Calculated properties

We ran r2SCAN on BaMoO4 (barium molybdate(VI)) (No. 88) (under 16 GPa) and found that its elastic constant C33 is 133.0 GPa, its elastic constant C44 is 30.11 GPa, its Poisson's ratio (Hill average) is 0.424, its longitudinal speed of sound in a polycrystal is 5.123 km/s, its transverse speed of sound in a polycrystal is 1.864 km/s and its elastic Debye temperature is 261.1 K.
When HfZr2PtSe8 (No. 1) is calculated with rev-vdW-DF2 (remark: doubtful: the gap is so narrow that the bands may be inverted), the hole mass (harmonic mean over directions) is 0.299 m_e.